Computed values

the gas-phase reaction Ti(OEt)4 → Ti(OEt)3 + OEt was studied in ωB97M-V//PBE0-D3(BJ) (remark: not checked against measurements; unsure, as CCSD(T) disagrees), where its BDE at 298 K equals 375.5 kJ/mol, its reaction free energy at 298 K and 1 bar equals 313 kJ/mol, its reaction free energy at 500 K and 1 bar equals 267 kJ/mol and its reaction free energy at 700 K and 1 bar equals 221 kJ/mol.

Within ωB97M-V/SMD//B3LYP-D4, Si–O scission by HF(aq) + H3O⁺(aq) in borosilicate glass modeled as the Si(OH)3–OB(OH)2 cluster (3 further explicit waters, etchant at 1 mol/L, its parts already together, associative path) (remark: this method missed its lab check) is found to have a Gibbs free energy barrier at 25 °C (largest rise from the reactants or any preceding minimum) of 57.1 kJ/mol and a per-bond log10 TST rate (rate in s⁻¹) for 1 M preassociated etchant at T = 25 °C of 2.8.

Within LC-ωPBE-D3(BJ)/SMD//B3LYP-D4, the aqueous cleavage of the Si-O bond of Si(CH3)3-OSi(OH)3 (a cluster model of a silylated oxide or low-k film) by H3PO4 with H3O⁺ (3 further explicit waters, etchant at 1 mol/L, its parts already together, direct path with no adduct) (remark: this method missed its lab check) is found to have a Gibbs free energy barrier at 25 °C (largest rise from the reactants or any preceding minimum) of 96.3 kJ/mol and a per-bond log10 TST rate (rate in s⁻¹) for 1 M preassociated etchant at T = 25 °C of -4.1.

Within r2SCAN+rVV10, Ag_Mo in free-standing monolayer 2H-MoS2 (remark: not checked against measurements) is found to have a neutral defect formation energy E_f with respect to fcc silver and bcc molybdenum of 6.97 eV.

Within optB88-vdW//r2SCAN+rVV10, the reaction [C4H9O3P]H* + Hf(OtBu)4 → [C4H9O3P]Hf(OtBu)3* + tBuOH (Hf(OtBu)4 = tetrakis(tert-butoxo)hafnium) at a full inhibitor layer of butylphosphonic acid (bound by BuPO3H2 → PC4H10O3* + ½ H2; 5.4 per nm²), less one molecule per cell, on clean copper (111) surface (1.48 nm² cell) (remark: not checked against measurements; a chelated product may be lower; a product has no bond to the surface, and might desorb; the reference layer relaxed to a lower form) is found to have a final-state energy with products adsorbed, relative to reactants at infinite separation of 0.42 eV.

Within r2SCAN+rVV10 with PBEsol's Born charges and ε∞, an anatase TiO2 supercell of 8 formula units with 2 V substituting for Ti and 2 N for O (lowest arrangement found, stress-free, space group P21, the ideal anatase cell's axes a ≤ b, single domain at 0 K and fixed strain) (remark: this method missed its lab check; the cell is polar, so this may be a frozen ferroelectric's response) is found to have an avg. static dielectric constant κ of 40.5, an ε_a(0) of 45.6, a b-axis static k value of 45.6 and a static relative permittivity along the c axis of 30.2.

the bcc W(110) / δ-Ni2Si(010) junction (listed from the bottom up, matched at 9:2 surface cells, strained by up to 2.1%, each crystal's close-packed rows turned from the last one's by 6°) was studied in r2SCAN + Landauer transport (remark: this method missed its lab check on sharp joins of pure metals; an idealized interface), where its resistance–area product (RA) equals 2.48 fΩ m², its mean electron reflection probability for incidence from the lower W equals 66.6 %, its R̄ (incident from the upper Ni2Si) equals 63.2 % and its Landauer conductance per unit area equals 0.2612 ×10¹⁵ S/m².

the reaction CHNH* → HCN* + H* on Ru(10-11) was studied in rev-vdW-DF2 (remark: not checked against measurements), where its ΔE of reaction with adsorbates at infinite separation equals -0.01 eV.

Within HSE06 on r2SCAN geometries, an O atom (bonded to 3 Ga and 1 Zn; 3.53 Å from the defect) at interstitial H (charge -1; as a hydroxyl; nearest metals Zn at 2.6 Å, Ga at 2.6 Å, Ga at 2.7 Å, In at 3.3 Å and In at 3.3 Å) in amorphous In-Ga-Zn oxide (In:Ga:Zn = 1:3:2) (remark: such values missed their lab check; a learned potential made the glass; metals trap two of the electrons, and in HSE06 such forms are almost never as stable as charge +1) is found to have a ¹⁷O NMR quadrupolar coupling parameter C_Q of -2.07 MHz.

A C atom (in CH; bonded to H, and to 3 Rh of the surface) of reacted CH2 (split into CH (on Rh) and H (on Rh)) on adsorbate-free Rh(111) (coverage 1.01 per nm²) was studied in r2SCAN ΔSCF on r2SCAN+rVV10 geometries (remark: not checked against measurements; other products may be lower), where its E_B(C 1s) + Φ(adsorbate-free surface) − E_B(C 1s of C bonded to 4 H in gas-phase CH4) equals -2.35 eV, its C 1s BE shift due to initial-state effects, relative to C with bonds to 4 H in CH4 vapor, with the adsorbate-free surface's WF added equals 2.69 eV and its final-state (FS) term of the C 1s CLS (ref. C bound to 4 H in CH4 gas, adsorbate-free surface WF added) equals -5.04 eV.

A Si atom (bonded to 1 O at 1.61 Å, 1 N at 2.02 Å and 2 Si at 2.39 to 2.54 Å; 3.9 Å from the defect's centre; 0.5 Å into the amorphous Si4O5N2 from the interface) at a Si vacancy (charge 0; 1.8 Å into the Si from the interface) in a stack of Si4O5N2-on-silicon system with (001) substrate orientation was studied in PBEsol ΔSCF on HSE06 geometries (remark: atoms' shifts narrowly missed their lab check; one small model of the interface; atoms move off their sites; the frozen core made Si's shifts 12% too large in test molecules; includes this model's interface dipole), where its Si 2p CLS vs. the average BE inside defect-free Si equals 2.23 eV, its Si 2p initial-state shift with respect to the average binding energy in the interior of the silicon without the defect equals 1.78 eV and its Si 2p BE shift due to core-hole screening, relative to the mean line inside the Si in the absence of the defect equals 0.45 eV.

Within ωB97M-V//ωB97X-D3(BJ), the H-loss channel forming CaH⁻ in DEA to gaseous CaH2 (remark: not checked against measurements) is found to have a 0 K thermochemical limit for the reaction of 1.84 eV.

An H that isn't a hydroxyl's at an O vacancy holding one H (charge 0; with one electron trapped on metals) in amorphous oxide with a metal composition of In:Ga:Zn = 5:1:6 was studied in HSE06 on r2SCAN geometries (remark: not checked against measurements; a learned potential made the glass; such forms are almost never the stable ones; most sites may ionize in a larger cell; some sites aren't minima in HSE06), where its average isotropic ¹H hyperfine coupling constant over 6 sites equals 80 MHz, its minimum isotropic ¹H hyperfine coupling constant over 6 sites equals 6 MHz, its isotropic ¹H HFCC (max. of 6 sites) equals 322 MHz and its 1σ width of the distribution of ¹H isotropic hyperfine couplings over 6 sites equals 121 MHz.

SiI2N(C(CH3)(NCH3))(CH3)_ad → SiIN(C(CH3)(NCH3))(CH3)_ad + I_ad on NiSi2(111) (Si termination) was studied in harmonic transition-state theory on optB88-vdW//rev-vdW-DF2 (remark: the same calculation in rev-vdW-DF2 missed its lab check on barriers; no saddle was found on the path), where its log10(k_1/s⁻¹), forward step, T = 200 °C equals 12.9, its log10(k_1/s⁻¹), forward step, T = 300 °C equals 13.0, its log10(k_1/s⁻¹), forward step, T = 400 °C equals 13.1 and its base-10 logarithm of the per-site reverse rate constant in s⁻¹ at 300 °C and unit coverages equals 9.4.

Within r2SCAN+rVV10, a rutile TiO2 supercell (8 formula units) containing 1 interstitial H plus 1 Al substituting for Ti (lowest arrangement found, (110) film at -2% biaxial strain, space group P1) (remark: not checked against measurements) is found to have a total-energy difference (strained minus stress-free cell) of 42.7 meV per formula unit and a mean in-plane stress σ_∥ (tension positive) of -11.5 GPa.

Within ωB97M-V/SMD//B3LYP-D4, the aqueous cleavage of the Ge-O bond of Ge(OH)3-OH by HF (3 further explicit waters, etchant at 1 mol/L, associative path) (remark: this method missed its lab check) is found to have a gas-phase electronic component of the free-energy barrier at 25 °C of -35.4 kJ/mol, a continuum solvation contribution to ΔG‡ at 25 °C of 13.7 kJ/mol, a contribution of the zero-point energy change to the free energy of activation at 25 °C of 7.3 kJ/mol, a thermal enthalpy contribution to the Gibbs free energy of activation at 25 °C of -2.9 kJ/mol and a −TΔS‡ at 25 °C of 56.0 kJ/mol.

substitutional Ga on one Al site 1.1 Å below the Al-terminated Al3Ti(110) surface was studied in rev-vdW-DF2 (remark: this method missed its lab check on pure metals), where its substitution energy E_sub with GaH3 gas minus 3/2 H2 as the Ga reservoir and solid Al as the Al reservoir equals -1.56 eV and its segregation energy E_seg with respect to the same type of site at a depth of 4.0 Å (negative if this site is favoured) equals 0.00 eV.

wz-GaN with Sc on 33.3% of all cation sites, ordered into alternate cation layers along c (stress-free, Ga32Sc16N48 cell, lowest unconstrained path found for polarization reversal in 48 formula units) was studied in DFT (PBEsol) (remark: not checked against measurements), where its ΔE_sw (switching barrier) equals 81.7 meV per formula unit.

Within ωB97M-V/C-PCM//B3LYP-D4 with no outer waters, [Ti(H2O)6]³⁺ + NH3 ⇌ [Ti(NH3)(H2O)5]³⁺ + H2O in water (remark: the same calculation in ωB97M-V/SMD missed its lab check) is found to have a log10 of the association constant at 25 °C of 5.4.

CH3I adsorbed on Ru/Si-terminated CsCl-type RuSi(110) was studied in r2SCAN+rVV10//rev-vdW-DF2 (remark: the same calculation in rev-vdW-DF2 missed its lab check), where its E_ads (negative if bound) equals -0.95 eV and its ΔE_form with CH4, HI and H2 gases as the energy reference equals -0.22 eV.

amorphous Al3O3N with one added Al atom (charge +1, mean over cells' lowest sites) was studied in DFT (r2SCAN) (remark: this method missed its lab check; a learned potential made the glass), where its nearest-neighbor distance of Al equals 1.81 Å.

Within ωB97M-V//r2SCAN+rVV10 with a CCSD(T) cluster correction, the reaction O-H* + IMe → O* and (IMe·H)* (IMe = 1,3-dimethylimidazol-2-ylidene) on amorphous SiO2 with 4.1 OH per nm² (1.45 nm² cell) (remark: not checked against measurements; one patch of a glass that a learned potential made; the reference surface relaxed to a lower form; the slab has a lower form) is found to have a final-state energy with products adsorbed, relative to reactants at infinite separation of -2.01 eV.

Within DFT (PBEsol), Ca_Zn in ZnO (neutral) is found to have a nearest-neighbor Ca–O distance (3 O atoms) of 2.17 Å, a radial force constant k_r between Ca and each of its 3 nearest O neighbours of 7.0 eV/Å², a Ca–O distance (4th nearest O atom) of 2.20 Å and a bond-stretching force constant k between Ca and its 4th closest O atom of 6.0 eV/Å².

the gas-phase reaction Si(CH3)3(OCH3) + cyclo[CH2SiH2CH2SiH2] → Si(CH3)3(CH2SiH2CH2SiH2OCH3) (second reactant: a molecular model of a carbosilane ring of two Si; surface modeled: a low-k organosilicate) was studied in ωB97M-V//ωB97X-D3(BJ) (remark: not checked against measurements), where its enthalpy of reaction at 298 K equals -86.0 kJ/mol, its ΔG_rxn (100 °C, 1 bar) equals -24.3 kJ/mol, its ΔG_rxn (200 °C, 1 bar) equals -6.6 kJ/mol, its ΔG_rxn (300 °C, 1 bar) equals 11.2 kJ/mol and its ΔG_rxn (400 °C, 1 bar) equals 29.0 kJ/mol.